DFT results

* orthorhombic HgO: PBE+D3(BJ) (remark: doubtful) static dielectric constant κ 11.7 [measured: static permittivity = 9.4 (yellow, 298 K, at 100 kHz)]
* CsMgF3 (space group No. 221): r2SCAN+D3(BJ)-ATM static dielectric constant κ 6.9
* WSSe (space group No. 6), -2.4% equibiaxial strain in (001): PBE+D3(BJ) (remark: doubtful) static dielectric constant κ 12.6
* NaHF2 (space group No. 166): GGA-PBEsol static dielectric constant κ 4.5
* NaBiS2 (space group No. 166), +1.6% equibiaxial strain in (0001), other strain components zero: GGA-PBEsol static dielectric constant κ 48.4
* BaCd2P2 (space group No. 164), -0.5% equibiaxial strain in (11-20): GGA-PBE (remark: doubtful) static dielectric constant κ 23.2
* CdMgSSe (space group P3m1), +0.75% biaxial strain in the (0001) plane: GGA-PBE static dielectric constant κ 8.7
* tetragonal PbTiO3 (space group P4mm): GGA-PBE static dielectric constant κ 32.9 [measured: static permittivity = 200 (ceramic, approximate)]
* ordered Sn0.5Ge0.5O2 (space group No. 109), +1.5% equibiaxial strain in (001): GGA-PBEsol (remark: doubtful) static dielectric constant κ 20.4
* 4H-SiC, -2.4% [0001] uniaxial strain, lateral dimensions fixed: GGA-PBEsol static dielectric constant κ 10.5 [measured: unstrained SiC (4H, P63mc): static permittivity = 10.2]
* double perovskite Ba2YNbO6, at the lattice parameters of Ba2ScNbO6: GGA-PBE static dielectric constant κ 50.6 [measured: unstrained Ba2YNbO6 (Fm-3m): static permittivity = 33 (at 1 MHz)]
* Li8SnO6 (space group No. 185): GGA-PBEsol static dielectric constant κ 9.2
* TiGe3O8 (space group No. 65), at the lattice parameters of TiSi3O8: GGA-PBEsol static dielectric constant κ 18.3
* ordered AlP0.75As0.25 (space group No. 160), shear strain of +1.5% between the [0001] and [11-20] directions: GGA-PBE static dielectric constant κ 10.7
* γ-P3N5: LDA static dielectric constant κ 10.4 [measured: P3N5 (amorphous): static permittivity = 4.4 (film, 298 K, plasma-deposited, independent of frequency)]
* InAl2PAs2 (space group Imm2), +2.4% biaxial strain in the (010) plane: GGA-PBE (remark: doubtful) static dielectric constant κ 13.5
* Li3As (space group No. 194): GGA-PBEsol static dielectric constant κ 12.0
* ordered Ge0.25Si0.75O2 (space group No. 12), -1% equibiaxial strain in (100): GGA-PBEsol static dielectric constant κ 11.3
* rocksalt CsH (space group No. 225): GGA-PBEsol static dielectric constant κ 9.7
* cubic diamond (C), +1.5% equibiaxial strain in (111), other strain components zero: GGA-PBE static dielectric constant κ 5.9 [measured: unstrained C (diamond, Fd-3m): static permittivity = 5.7 (dc)]
* hexagonal Li3Sb (space group No. 194): GGA-PBEsol static dielectric constant κ 12.3
* ordered Ga0.5Al0.5P (space group No. 115), at the lattice parameters of GaAlAs2: GGA-PBE (remark: doubtful) static dielectric constant κ 13.5
* YScSi2O7 (space group No. 5), +3.6% equibiaxial strain in (001): r²SCAN static dielectric constant κ 11.0
* InAlO3 (space group P63/mmc), at 3 GPa: GGA-PBE static dielectric constant κ 10.4